binary-encounter-Bethe (BEB) theory on G0W0 levels//ωB97X-D3(BJ) gives gaseous Ni(CO)2(CNMe) (name: dicarbonyl(methyl isocyanide)nickel) (remark: not checked against measurements) an electron-impact ionisation rate coefficient for Maxwellian electrons at kT = 2 eV of 8.5e-16 m³/s, an electron-impact ionisation rate coefficient for Maxwellian electrons at kT = 3 eV of 4.6e-15 m³/s, an electron-impact ionisation rate coefficient for Maxwellian electrons at kT = 5 eV of 2.3e-14 m³/s and an electron-impact ionisation rate coefficient for Maxwellian electrons at kT = 10 eV of 1.1e-13 m³/s.
binary-encounter-Bethe (BEB) theory on G0W0 levels//ωB97X-D3(BJ) predicts that gaseous BrF2 (name: bromine difluoride) (remark: not checked against measurements) has an electron-impact ionisation rate coefficient for Maxwellian electrons at kT = 2 eV of 4.3e-17 m³/s, an electron-impact ionisation rate coefficient for Maxwellian electrons at kT = 3 eV of 5.2e-16 m³/s, an electron-impact ionisation rate coefficient for Maxwellian electrons at kT = 5 eV of 4.7e-15 m³/s and an electron-impact ionisation rate coefficient for Maxwellian electrons at kT = 10 eV of 3.1e-14 m³/s.
binary-encounter-Bethe (BEB) theory on G0W0 levels//ωB97X-D3(BJ) predicts that gaseous GeMeBr (name: bromo(methyl)germanium) (remark: not checked against measurements) has an electron-impact ionisation rate coefficient for Maxwellian electrons at kT = 2 eV of 5.3e-16 m³/s, an electron-impact ionisation rate coefficient for Maxwellian electrons at kT = 3 eV of 3.8e-15 m³/s, an electron-impact ionisation rate coefficient for Maxwellian electrons at kT = 5 eV of 2.2e-14 m³/s and an electron-impact ionisation rate coefficient for Maxwellian electrons at kT = 10 eV of 9.9e-14 m³/s.
binary-encounter-Bethe (BEB) theory on G0W0 levels//ωB97X-D3(BJ) predicts that gaseous Rh(allyl)(CO) (name: (allyl)(carbonyl)rhodium) (remark: not checked against measurements) has an electron-impact ionisation rate coefficient for Maxwellian electrons at kT = 2 eV of 1.2e-15 m³/s, an electron-impact ionisation rate coefficient for Maxwellian electrons at kT = 3 eV of 6.9e-15 m³/s, an electron-impact ionisation rate coefficient for Maxwellian electrons at kT = 5 eV of 3.4e-14 m³/s and an electron-impact ionisation rate coefficient for Maxwellian electrons at kT = 10 eV of 1.5e-13 m³/s.
binary-encounter-Bethe (BEB) theory on G0W0 levels//ωB97X-D3(BJ) gives gaseous HfMeCl (name: chloro(methyl)hafnium) (remark: not checked against measurements) an electron-impact ionisation rate coefficient for Maxwellian electrons at kT = 2 eV of 1.3e-15 m³/s, an electron-impact ionisation rate coefficient for Maxwellian electrons at kT = 3 eV of 6.5e-15 m³/s, an electron-impact ionisation rate coefficient for Maxwellian electrons at kT = 5 eV of 2.9e-14 m³/s and an electron-impact ionisation rate coefficient for Maxwellian electrons at kT = 10 eV of 1.2e-13 m³/s.
binary-encounter-Bethe (BEB) theory on G0W0 levels//ωB97X-D3(BJ) gives gaseous AlH2F (name: fluorodihydridoaluminium) (remark: not checked against measurements) an electron-impact ionisation rate coefficient for Maxwellian electrons at kT = 2 eV of 5.8e-17 m³/s, an electron-impact ionisation rate coefficient for Maxwellian electrons at kT = 3 eV of 6.4e-16 m³/s, an electron-impact ionisation rate coefficient for Maxwellian electrons at kT = 5 eV of 5.1e-15 m³/s and an electron-impact ionisation rate coefficient for Maxwellian electrons at kT = 10 eV of 3e-14 m³/s.
binary-encounter-Bethe (BEB) theory on G0W0 levels//ωB97X-D3(BJ) predicts that gaseous CH2Cl (name: chloromethyl radical) (remark: not checked against measurements) has an electron-impact ionisation rate coefficient for Maxwellian electrons at kT = 2 eV of 1.7e-16 m³/s, an electron-impact ionisation rate coefficient for Maxwellian electrons at kT = 3 eV of 1.3e-15 m³/s, an electron-impact ionisation rate coefficient for Maxwellian electrons at kT = 5 eV of 8.5e-15 m³/s and an electron-impact ionisation rate coefficient for Maxwellian electrons at kT = 10 eV of 4.4e-14 m³/s.
binary-encounter-Bethe (BEB) theory on G0W0 levels//ωB97X-D3(BJ) gives gaseous BaCl (name: barium monochloride) (remark: not checked against measurements; too low, as an outer core shell is left out) an electron-impact ionisation rate coefficient for Maxwellian electrons at kT = 2 eV of 5.6e-15 m³/s, an electron-impact ionisation rate coefficient for Maxwellian electrons at kT = 3 eV of 1.8e-14 m³/s, an electron-impact ionisation rate coefficient for Maxwellian electrons at kT = 5 eV of 5.2e-14 m³/s and an electron-impact ionisation rate coefficient for Maxwellian electrons at kT = 10 eV of 1.4e-13 m³/s.